Simulation summary

unsupported 7-cation-layer slab model of the (0001) surface of α-Al₂O₃ (corundum, R-3c), Miller indices w.r.t. a = 4.8, b = 4.8, c = 13.0 Å, 2 by 2 supercell, clean, 1 In_Al per 78 Å², dopants in the middle of the film / r2SCAN+rVV10 (remark: not checked against measurements) / solution energy (taking up bixbyite In2O3 and giving off corundum): 1.425 eV per In / magnitude of the change on doping in the vacuum-level step: 0.21 eV
freestanding (001)-oriented ZrO₂ thin film 6 cation layers thick, cut from the ferroelectric orthorhombic Pca2_1 phase, polarization along c, 1×2 surface cell, positive and negative polar surfaces bearing 2 OH⁻ and 2 H⁺ respectively, In-doped (2 on Zr sites, with 1 O vacancy, per 53 Å² cell), dopants in the surface cation layer on the positive side / LDA on r2SCAN+rVV10 geometries (remark: not checked against measurements; includes a lasting rearrangement of the host) / solution energy (taking up bixbyite In2O3 and giving off monoclinic ZrO2): 0.074 eV per In